Simulation summary

Q: What does r²SCAN+rVV10 give for (cyclopentadienyl)tris(dimethylamido)hafnium adsorbed on a full inhibitor layer of (dimethylamino)trimethylsilane (bound by SiMe3(NMe2) + H* → SiC3H9* + C2H7N; 2.8 per nm²), less one molecule per cell, on a-SiO₂ with a surface OH coverage of 4.1 per nm² (surface cell area 1.45 nm²) (remark: not checked against measurements; one patch of a glass that a learned potential made; the slab has a lower form)?
A: The molecular adsorption energy (negative if bound) is -0.77 eV.

Q: What does CCSD(T)//PBE0-D3(BJ) give for the gas-phase reaction Hf(nPr)Cl3 → HfHCl3 + propene (remark: not checked against measurements)?
A: The reaction enthalpy at 298 K is 125.8 kJ/mol.

Task: estimate the ωB97X-D3(BJ) result for gaseous WO2(OH)(OtBu)⁺ (doublet, cation of: (tert-butoxo)(hydroxo)dioxotungsten).
Answer: length of the shortest bond between central W and ligand O 1.687 Å, longest W(center)–O(ligand) distance 1.976 Å, minimum bond angle θ(O–W–O) 104 deg and ∠(O–W–O)_max 114 deg

Task: estimate the r²SCAN on r²SCAN+rVV10 geometries result for an O atom (bonded to H and C, and to Ru of the surface; donating an H bond to O) of intact adsorbed iPrOH on Ru(0001)-(2×2) with 0.25 ML of O in hcp sites (adsorbed at an areal density of 0.99/nm²).
Answer: Bader effective charge of oxygen in the ground state -1.20 e, Bader charge on O in the core-hole state, including the charge of the hole -0.80 e and screening electrons gained by the adsorbate with the core hole (Bader count, which overstates charge transfer) 0.29

Q: What does r²SCAN on r²SCAN+rVV10 geometries give for a C atom (in C4H12NSi; bonded to 2 H, N and C; one of 2 alike) of the adsorbed product of the step O-H* + SiH2(NEt2)2 → O-SiH2(NEt2)* + HNEt2 on hydroxylated alpha-phase Al₂O₃ (0001) with 15.3 × 10¹⁴ bridging OH groups per cm² (adsorbed at an areal density of 0.73/nm²) (remark: the product may have lower forms)?
A: The Bader effective charge of carbon in the ground state is 0.34 e, the Bader charge on C in the core-hole state, including the charge of the hole is -0.74 e, the screening electrons gained by the adsorbate with the core hole (Bader count, which overstates charge transfer) is 0.10 and the difference between the highest and lowest initial-state C 1s shifts of like atoms is 0.08 eV.

Task: estimate the PBE0-D3(BJ) result for the gas-phase reaction MnCp(CO)2(NH3) → MnCp(CO)2 + NH3 (remark: this method missed its lab check; a ground state's spin is unsure).
Answer: bond dissociation energy at 298 K (as an enthalpy) 92.8 kJ/mol and reaction entropy ΔS_r (298 K, 1 bar) 174 J/(mol K)

Task: estimate the RPBE on r²SCAN+rVV10 geometries result for one Co atom on free-standing monolayer 1T-ZrS2 with one S vacancy in the upper face (remark: not checked against measurements; assumes that the spin changes freely).
Answer: top-to-bottom penetration barrier (E_b) from the as-landed adsorbed state 1.22 eV and activation energy for passing through the sheet from below, starting from the landing site 2.44 eV

Task: estimate the r²SCAN+rVV10 with PBEsol's Born charges and ε∞ result for rutile-phase TiO₂ containing 2 Al in place of Ti and 1 vacant O site per 8 formula units (lowest arrangement found, (101) film strained 50% of the way to the lattice of IrO2, space group P1, the ideal rutile cell's axes, single domain at 0 K and fixed strain) (remark: this method missed its lab check; undoped rutile TiO2 comes out much too soft).
Answer: lowest principal static dielectric constant 28.2, principal static dielectric constant ε_2 (ε_1 ≤ ε_2 ≤ ε_3) 30.6 and static relative permittivity ε_r (maximum principal value) 68.9

Q: What does r²SCAN give for polar Pca2₁ HfO₂ containing Ba on 3.12% of cation sites together with compensating O-site vacancies on 1.56% of O sites (zero stress, single Hf₃₁BaO₆₃ SQS cell, homogeneous polarization switching with polar and spacer layers interchanged) (remark: not checked against measurements; another path to the same state is lower)?
A: The energy barrier for polarization reversal is 71.7 meV per formula unit.

Task: estimate the RPBE on rescaled r²SCAN geometries result for the point defect Fᵢ in cubic AlCo (Pm3̄m) (1 bar F₂ atmosphere, in the absence of compound formation) (remark: not checked against measurements; run without spin, though r2SCAN would give the crystal moments).
Answer: log10 of the equilibrium concentration of dissolved F in atoms per host atom at 100 °C -24.8, log10 of the equilibrium concentration of dissolved F in atoms per host atom at 400 °C -15.4 and log10 of the equilibrium concentration of dissolved F in atoms per host atom at 800 °C -11.0

Task: estimate the ωB97X-D3(BJ) result for gaseous CuOCl.
Answer: permanent electric dipole moment (μ) 2.12 D

Task: estimate the LAK on r²SCAN geometries result for an O atom (bonded to 1 Ga and 2 Zn; to 1 In, 1 Ga and 2 Zn without the defect; 2.66 Å from the defect) at an O vacancy holding one H (charge -1; as H on metal; the missing O was bonded to 2 In and 2 Ga; nearest metals Ga at 1.8 Å, Ga at 2.3 Å, In at 2.5 Å, Zn at 3.4 Å and In at 3.5 Å) in a-InGaZnO₄ obtained at a quenching rate of 270 K ps⁻¹ (remark: such values missed their lab check; a learned potential made the glass; the structure isn't a minimum in HSE06; it may ionize in a larger cell; metals trap two of the electrons, and in HSE06 such forms are almost never as stable as charge +1; includes a lasting rearrangement of the glass; the sign means little, as η is near 1).
Answer: ¹⁷O C_Q 5.09 MHz